r2SCAN predicts that GaSc6P2S3 (C2/m) has an absorptive part of the interband relative permittivity at 0.5 eV of 30, an absorptive part of the interband relative permittivity at 0.75 eV of 17, an absorptive part of the interband relative permittivity at 1 eV of 17, an absorptive part of the interband relative permittivity at 1.25 eV of 15, an absorptive part of the interband relative permittivity at 1.5 eV of 13 and an absorptive part of the interband relative permittivity at 2 eV of 10.

r2SCAN gives Ni2TmSi2 (I4/mmm) an absorptive part of the interband relative permittivity at 3 eV of 9.9 and an absorptive part of the interband relative permittivity at 5 eV of 7.8.

r2SCAN predicts that Au2Ag5Pd2 (P-1) has an absorptive part of the interband relative permittivity at 0.5 eV of 62, an absorptive part of the interband relative permittivity at 0.75 eV of 24, an absorptive part of the interband relative permittivity at 1 eV of 10, an absorptive part of the interband relative permittivity at 1.25 eV of 8.8, an absorptive part of the interband relative permittivity at 1.5 eV of 11 and an absorptive part of the interband relative permittivity at 2 eV of 10.

r2SCAN predicts that PdCa2Si3 (Fmmm) has an absorptive part of the interband relative permittivity at 3 eV of 10 and an absorptive part of the interband relative permittivity at 5 eV of 5.9.

r2SCAN gives Pd3Pb2S2 (R-3m) an absorptive part of the interband relative permittivity at 0.5 eV of 45, an absorptive part of the interband relative permittivity at 0.75 eV of 35, an absorptive part of the interband relative permittivity at 1 eV of 29, an absorptive part of the interband relative permittivity at 1.25 eV of 24, an absorptive part of the interband relative permittivity at 1.5 eV of 23 and an absorptive part of the interband relative permittivity at 2 eV of 15.

r2SCAN gives IrRh2Mn (I4/mmm) an absorptive part of the interband relative permittivity at 0.5 eV of 123, an absorptive part of the interband relative permittivity at 0.75 eV of 92, an absorptive part of the interband relative permittivity at 1 eV of 63, an absorptive part of the interband relative permittivity at 1.25 eV of 54, an absorptive part of the interband relative permittivity at 1.5 eV of 48 and an absorptive part of the interband relative permittivity at 2 eV of 43.

r2SCAN+rVV10 gives Bi2AuCa (I4/mmm) an absorptive part of the interband relative permittivity at 0.5 eV of 142, an absorptive part of the interband relative permittivity at 0.75 eV of 72, an absorptive part of the interband relative permittivity at 1 eV of 41, an absorptive part of the interband relative permittivity at 1.25 eV of 26, an absorptive part of the interband relative permittivity at 1.5 eV of 18 and an absorptive part of the interband relative permittivity at 2 eV of 17.

r2SCAN predicts that Ag2Mg7La3 (R-3m) has an absorptive part of the interband relative permittivity at 0.5 eV of 102, an absorptive part of the interband relative permittivity at 0.75 eV of 67, an absorptive part of the interband relative permittivity at 1 eV of 42, an absorptive part of the interband relative permittivity at 1.25 eV of 23, an absorptive part of the interband relative permittivity at 1.5 eV of 21 and an absorptive part of the interband relative permittivity at 2 eV of 16.

r2SCAN gives NiCa2Ge3 (Fmmm) an absorptive part of the interband relative permittivity at 0.5 eV of 35, an absorptive part of the interband relative permittivity at 0.75 eV of 33, an absorptive part of the interband relative permittivity at 1 eV of 14, an absorptive part of the interband relative permittivity at 1.25 eV of 9.1, an absorptive part of the interband relative permittivity at 1.5 eV of 9.1 and an absorptive part of the interband relative permittivity at 2 eV of 13.

r2SCAN gives ZnIr5Sc2Si2 (P4/mbm) an absorptive part of the interband relative permittivity at 0.5 eV of 67, an absorptive part of the interband relative permittivity at 0.75 eV of 52, an absorptive part of the interband relative permittivity at 1 eV of 40, an absorptive part of the interband relative permittivity at 1.25 eV of 27, an absorptive part of the interband relative permittivity at 1.5 eV of 20 and an absorptive part of the interband relative permittivity at 2 eV of 18.

r2SCAN predicts that MgRuPtGa (F-43m) has an absorptive part of the interband relative permittivity at 3 eV of 9.0 and an absorptive part of the interband relative permittivity at 5 eV of 6.5.

r2SCAN+rVV10 predicts that Ag2AsTeS4 (P1) has an absorptive part of the interband relative permittivity at 3 eV of 4.9 and an absorptive part of the interband relative permittivity at 5 eV of 5.8.